- amorphous InGaZnO4 with a low mass density of 5.24 g cm⁻³, In atom (with a share of the trapped electrons; neighbours O at 2.07, 2.11 and 2.12 Å; nearest metal In at 2.77 Å; 1.46 Å from the defect) at an O vacancy (charge 0; the missing O was bonded to 3 In and 1 Zn; nearest metals In at 1.5 Å, In at 2.0 Å, Zn at 2.8 Å, In at 2.8 Å and In at 3.3 Å): LAK ΔSCF on r2SCAN geometries (remark: not checked against measurements; a learned potential made the glass) core-level In 3d binding-energy shift (relative to its element's mean in the defect-free film) -0.27 eV
- OH-terminated amorphous HfO2 (6.7 OH nm⁻²), (cyclopentadienyl)tris(dimethylamido)hafnium adsorbed on a full inhibitor layer of butylamine (bound by BuNH2 + OH* → C4H10N* + H2O; 4.2 per nm²), 1.19 nm² supercell: transition-state theory on rev-vdW-DF2//r2SCAN+rVV10 (remark: not checked against measurements; one patch of a glass that a learned potential made; with estimated vibrations) Arrhenius activation energy of molecular desorption (250 °C) 0.64 eV, log10 of the rate constant of molecular desorption in s⁻¹ (150 °C) 11.5, log10 of the rate constant of molecular desorption in s⁻¹ (250 °C) 12.9